Calculated properties

formula & symmetry & system & functional & remark & result \\
\hline
4H-SiC & - & Ge–P defect pair (Ge$_{Si}$–P$_{Si}$), 4H polytype, charge +1, Cs symmetry, atom: the defect's P, with 4 C as neighbours & r²SCAN & - & Einstein frequency along the stiffest axis (all other atoms fixed) 522 cm-1; Einstein wavenumber along the intermediate principal axis (all other atoms fixed) 520 cm-1; Einstein wavenumber along the softest principal axis (all other atoms fixed) 517 cm-1 \\
the aqueous cleavage of the Ge-N bond of GeF3-NHGe(OH)3 (a cluster model of the oxidised surface of a nitride of Ge) by OH⁻ & - & 3 further explicit waters, etchant at 1 mol/L, associative path & r²SCAN-D4/SMD//B3LYP-D4 & this method missed its lab check & Gibbs energy change ΔG for forming the prereaction complex from the separated reactants at 25 °C -16.5 kJ/mol; G$_{rel}$ of the 1st intermediate (adduct, T = 25 °C, referenced to separated reactants) -52.8 kJ/mol; free energy of intermediate 2 (an adduct) with respect to the isolated reactants at 25 °C -111.9 kJ/mol; ΔG(INT3, adduct) vs. separated reactants at 25 °C -92.2 kJ/mol; Gibbs free energy of the fourth transition state (2 H transfers) relative to the separated reactants at 25 °C -87.7 kJ/mol; ΔG(separated reactants → adduct Int4) at 25 °C -137.6 kJ/mol \\
3-layer stack of α-In2Se3-type Ga2Se3 (fourfold side down) in AbBcA BaAcB AbBcA stacking & - & stacking notation starts at the bottom, capitals mark anions & rev-vdW-DF2 with spin-orbit coupling & not checked against measurements; rough, as the gap is nearly or fully closed & valence band maximum at 0.29 of the way from Γ to M relative to the upper vacuum level -6.168 eV; proportion of the valence-band-edge state localised in layer 1 from the bottom 0.00 %; proportion of the valence-band-edge state localised in layer 2 from the bottom 0.00 %; proportion of the valence-band-edge state localised in layer 3 from the bottom 100 %; E$_{CBM}$ at wave vector 0.04 × ΓK w.r.t. the vacuum above the top surface -6.239 eV; fraction of the CBM state localized on layer 1 from the bottom 3 % \\
β-Si$_{3}$N$_{4}$ & - & Ir in an interstitial position (Ir$_{i}$), charge +2, spin 1/2, about Ci symmetry, nucleus: Si with 4 N at 1.72 to 1.81 Å, 3.45 Å from the atom with the most spin, mean of 2 alike & HSE & the isotropic part lacks core polarization & ²⁹Si A-tensor principal component of least magnitude 1.11 MHz; ²⁹Si A-tensor principal component of second-largest magnitude 1.92 MHz; largest-magnitude principal value of the ²⁹Si hyperfine tensor 2.04 MHz \\
gas-phase dissociation RuH(iPr-amd)(CO)2 → RuH(iPr-amd)(CO) + CO & - & iPr-amd: N,N'-diisopropylacetamidinato & ωB97M-V//ωB97X-D3(BJ) & not checked against measurements; far from the other functionals & dissociation energy at 0 K 2.08 eV \\
PtAl$_{2}$ & Fm$\bar{3}$m & O in an interstitial position (O$_{i}$), after kicking one platinum atom out of its site & RPBE & not checked against measurements; a lower pair with a displaced host atom isn't counted & defect formation energy relative to the lowest-energy O site at the Pt-rich limit where a native defect becomes spontaneous 0.00 eV; defect formation energy relative to the lowest-energy O site at the Al-rich limit where a native defect becomes spontaneous 0.97 eV; formation energy relative to the most stable O site, at the midpoint of the chemical potential range 0.27 eV \\
reaction Rh(hfac)(CO)2* → Rh(CO)2* + hfac* on Rh(111) precovered with 2.5 I per nm² & - & 1.57 nm² cell, hfac: hexafluoroacetylacetonate & harmonic transition-state theory on r²SCAN+rVV10//rev-vdW-DF2 & the same calculation in rev-vdW-DF2 missed its lab check on clean surfaces' barriers; a ligand is bound by another atom than usual; the barrier may be too high, as the path starts above the reactants' lowest state; the slab's lower magnetic state isn't used & log10 of the reverse rate constant in s⁻¹ at 300 °C, per site at unit coverages 2.4 \\
silicon- and cerium-codoped HfO$_{2}$, space group Pbcn (No. 60), cation-site fractions 3.12% Si and 3.12% Ce & - & zero external stress, random alloy modelled by one Hf$_{30}$SiCeO$_{64}$ SQS & r²SCAN+rVV10 & - & Bader charge of Si (average) 3.30 e; Bader charge of Hf (average) 2.74 e; Bader charge of Ce (average) 2.43 e; Bader charge of O (average) -1.37 e \\
mono-H-terminated Ge(100)-(2×1) (one H bonded to each dimer atom) following adsorption of 1.6 HCl per nm² & - & reaction HCl(g) → HCl(surface, split or whole), surface area of 1.28 nm² per cell & RPBE//r²SCAN+rVV10 & r2SCAN+rVV10 missed its lab check on metals; a rebuilt layer, which a real surface needn't reach & mean reaction energy between zero coverage and this coverage -0.26 eV; avg. reaction energy, initial coverage 0.8 nm⁻², final coverage as stated -0.30 eV \\
decomposition of chemisorbed or physisorbed CH$_{2}$ to surface-bound CH and H on Si/Ti-terminated Ti$_{5}$Si$_{3}$(0001) & - & - & r²SCAN+rVV10//rev-vdW-DF2 & the same calculation in rev-vdW-DF2 missed its lab check; run without spin, with rev-vdW-DF2's change with spin added; the program warned about an electronic state & activation energy from the adsorbed reactant 0.53 eV \\
rutile GeO$_{2}$ & P4$_{2}$/mnm & Cd substituting for Ge (Cd$_{Ge}$), charge 0, spin 1, about D2h symmetry, nucleus: Cd with 6 O at 2.04 to 2.06 Å, part of the defect and with the most spin & PBEsol on HSE06 geometries & not a gapped ground state in this method; the isotropic part lacks core polarization & isotropic hyperfine parameter a(¹¹¹Cd) 149 MHz; axial hyperfine parameter b of ¹¹¹Cd (defined by A∥ = a + 2b) 3.70 MHz \\
breaking of the silicon-silicon bond in Si(SiH$_{3}$)(OH)$_{2}$-SiH$_{3}$ (a molecular model of silicon) by HF under aqueous conditions & - & microsolvated by 4 extra waters, 1 mol/L etchant, associative route, not the most favorable path found & LC-ωPBE-D3(BJ)/SMD//B3LYP-D4 & this method missed its lab check & activation free energy at 25 °C (largest rise from the reactants or any earlier minimum) 91.6 kJ/mol \\